Calculated properties

When MnFe3SiTe2Cl2 [P3m1] is calculated with r2SCAN, the bulk modulus B is 27 GPa. When Ta3W12MoN24 [P6_3/mcm] is calculated with r2SCAN, the bulk modulus B is 270 GPa.